DFT results

| Crystal | System | Method | Remark | Result |
|---|---|---|---|---|
| amorphous mixed oxide of indium, gallium and zinc in the atomic proportions 1:1:2 | O atom (bonded to 1 In and 2 Ga; 2.95 Å from the defect) at two interstitial H from a split H2 (charge 0; as one H on metal and a hydroxyl; the metals nearest to either H are Zn at 1.6 Å, Zn at 2.5 Å, In at 2.6 Å, In at 2.6 Å and In at 2.8 Å) | r²SCAN | such values missed their lab check; a learned potential made the glass | ¹⁷O C_Q 4.55 MHz; electric field gradient asymmetry parameter 0.33 |
| amorphous InGaO_x (In/Ga = 3/1) | O atom (bonded to 2 In and 1 Ga; 3.39 Å from the defect) at interstitial H (charge +1; as a hydroxyl; nearest metals In at 2.7 Å, In at 2.7 Å, In at 2.8 Å, Ga at 3.1 Å and In at 3.5 Å) | r²SCAN | such values missed their lab check; a learned potential made the glass | ¹⁷O C_Q 5.38 MHz; electric field gradient asymmetry parameter 0.33 |
| amorphous Ga2O3 | O atom (neighbours Ga at 1.84 Å (which has 4 O), Ga at 1.86 Å (4 O), Ga at 1.87 Å (3 O); 2.72 Å from the defect) at interstitial H (charge -1; as H on metal; nearest metals Ga at 1.5 Å, Ga at 2.6 Å, Ga at 2.6 Å, Ga at 2.7 Å and Ga at 3.4 Å) | LAK on r2SCAN geometries | such values missed their lab check; a learned potential made the glass; usually not the lowest form at this charge | ¹⁷O C_Q 4.91 MHz; electric field gradient asymmetry parameter 0.23 |
| amorphous GaZnO_x (Ga/Zn = 1/2) | O atom (bonded to 1 Ga and 3 Zn; 2.86 Å from the defect) at an O vacancy with one H 3.9 Å away (charge -1; as H on metal; the missing O was bonded to 1 Ga and 3 Zn; the metals nearest to the vacant site are Zn at 1.5 Å, Zn at 1.6 Å, Zn at 1.8 Å, Zn at 2.0 Å and Zn at 3.3 Å) | HSE06 on r2SCAN geometries | such values missed their lab check; a learned potential made the glass; metals trap two of the electrons, and in HSE06 such forms are almost never as stable as charge +1 | ¹⁷O C_Q 4.12 MHz |
| amorphous mixed oxide of indium, gallium and zinc in the atomic proportions 1:4:1 | O atom (bonded to 2 Ga and 1 Zn; 2.73 Å from the defect) at interstitial H (charge -1; as a hydroxyl; nearest metals Ga at 2.3 Å, Zn at 2.6 Å, Ga at 2.6 Å, In at 2.8 Å and Zn at 2.9 Å) | LAK on r2SCAN geometries | such values missed their lab check; a learned potential made the glass; metals trap two of the electrons, and in HSE06 such forms are almost never as stable as charge +1; includes a lasting rearrangement of the glass | ¹⁷O C_Q 5.30 MHz |
| amorphous mixed oxide of indium, gallium and zinc in the atomic proportions 1:1:4 | O atom (bonded to 1 In and 2 Zn; to 1 In and 3 Zn without the defect; 2.88 Å from the defect) at an O vacancy holding one H (charge -1; as H on metal; the missing O was bonded to 1 In and 3 Zn; nearest metals Zn at 1.7 Å, Zn at 1.9 Å, Zn at 2.0 Å, In at 2.4 Å and Zn at 3.6 Å) | LAK on r2SCAN geometries | such values missed their lab check; a learned potential made the glass; it may ionize in a larger cell; metals trap two of the electrons, and in HSE06 such forms are almost never as stable as charge +1; includes a lasting rearrangement of the glass; the sign means little, as η is near 1 | ¹⁷O C_Q 5.08 MHz |
| amorphous GaZnO_x (Ga/Zn = 5/1) | O atom (bonded to 3 Ga at 1.84 to 2.03 Å) (the lower in coupling of 2 such), non-defective cell, melt-quench realization 4 | HSE06 on r2SCAN geometries | such values missed their lab check; a learned potential made the glass; the sign means little, as η is near 1 | ¹⁷O C_Q 4.46 MHz |
| amorphous In-Zn oxide (In:Zn = 5:1) | O atom (bonded to 3 In and 1 Zn at 2.02 to 2.19 Å), defect-free, quenched sample 6 | r²SCAN | such values missed their lab check; a learned potential made the glass | ¹⁷O C_Q -1.61 MHz; electric field gradient asymmetry parameter 0.82 |
| amorphous InGaO_x (In/Ga = 2/1) | O atom (bonded to 2 In and 1 Ga; 3.07 Å from the defect) at interstitial H (charge -1; as a hydroxyl; nearest metals In at 2.5 Å, Ga at 2.7 Å, In at 2.8 Å, In at 2.8 Å and Ga at 2.9 Å) | HSE06 on r2SCAN geometries | such values missed their lab check; a learned potential made the glass; it may ionize in a larger cell; metals trap two of the electrons, and in HSE06 such forms are almost never as stable as charge +1; includes a lasting rearrangement of the glass | ¹⁷O C_Q 5.10 MHz |
| amorphous mixed oxide of indium, gallium and zinc in the atomic proportions 1:2:1 | O atom (bonded to 1 In, 2 Ga and 1 Zn; 3.57 Å from the defect) at interstitial H (charge -1; as H on metal; nearest metals Ga at 1.6 Å, Ga at 2.7 Å, Ga at 2.9 Å, Zn at 3.2 Å and Zn at 3.4 Å) | LAK on r2SCAN geometries | such values missed their lab check; a learned potential made the glass; usually not the lowest form at this charge | ¹⁷O C_Q -1.17 MHz |
| amorphous mixed oxide of indium, gallium and zinc in the atomic proportions 1:3:2 | O atom (bonded to 1 In, 1 Ga and 2 Zn at 1.90 to 2.33 Å), non-defective cell, melt-quench realization 6 | r²SCAN | such values missed their lab check; a learned potential made the glass | ¹⁷O C_Q 4.58 MHz; electric field gradient asymmetry parameter 0.51 |
| amorphous InZnO_x (In/Zn = 1/1) | O atom (bonded to 3 In at 2.05 to 2.21 Å), non-defective cell, melt-quench realization 7 | r²SCAN | such values missed their lab check; a learned potential made the glass | ¹⁷O C_Q 5.17 MHz; electric field gradient asymmetry parameter 0.25 |
| amorphous InGaO_x (In/Ga = 1/2) | O atom (bonded to 3 In and 1 Ga; 3.18 Å from the defect) at interstitial H (charge -1; as H on metal; nearest metals Ga at 1.6 Å, Ga at 2.0 Å, Ga at 2.9 Å, Ga at 3.0 Å and In at 3.1 Å) | r²SCAN | such values missed their lab check; a learned potential made the glass; usually not the lowest form at this charge; the sign means little, as η is near 1 | ¹⁷O C_Q 2.10 MHz; electric field gradient asymmetry parameter 0.93 |
| amorphous In2O3 | O atom (bonded to 3 In at 2.12 to 2.16 Å), defect-free, quenched sample 6 | r²SCAN | such values missed their lab check; a learned potential made the glass | ¹⁷O C_Q 4.11 MHz; electric field gradient asymmetry parameter 0.22 |
| amorphous mixed oxide of indium, gallium and zinc in the atomic proportions 3:2:1 | O atom (bonded to 2 In, 1 Ga and 1 Zn; 3.42 Å from the defect) at an O vacancy (charge 0; the missing O was bonded to 2 In, 1 Ga and 1 Zn; nearest metals In at 1.7 Å, Ga at 1.8 Å, Zn at 2.2 Å, In at 2.4 Å and In at 3.4 Å) | LAK on r2SCAN geometries | such values missed their lab check; a learned potential made the glass | ¹⁷O C_Q 1.37 MHz |
| amorphous mixed oxide of indium, gallium and zinc in the atomic proportions 2:3:1 | O atom (bonded to 1 In and 2 Ga; 3.80 Å from the defect) at interstitial H (charge -1; as H on metal; nearest metals In at 1.9 Å, In at 2.0 Å, Ga at 2.7 Å, In at 3.1 Å and Zn at 3.2 Å) | r²SCAN | such values missed their lab check; a learned potential made the glass; usually not the lowest form at this charge; includes a lasting rearrangement of the glass | ¹⁷O C_Q 5.10 MHz; electric field gradient asymmetry parameter 0.42 |